First-principles data

Formula; Method; Extent of dopant drive-in [nm]; R_□ [Ω/sq]; Doping profile steepness at the junction [nm/decade]; Electrically active impurity concentration at the surface [10¹⁹ cm⁻³]
20 nm of Si with 1×10²⁰ cm⁻³ As on 1×10¹⁸ cm⁻³ B, after 2 s at 1000 °C; VASP (LDA); 2.85; 569; 0.588; 8.39
junction formed by annealing 22 nm of Si containing 5×10²⁰ cm⁻³ P over a background doping of 1×10¹⁸ cm⁻³ In for 0.0018 s at 1250 °C; VASP (LDA); 7.19; 202; 0.937; 39.6
annealed Si (top layer: 20 nm, As 1×10²¹/cm³, substrate: Ga 1×10¹⁷/cm³, anneal: 1150 °C, 0.05 s); our DFT code (PBEsol); 3.28; 332; 0.312; 16.9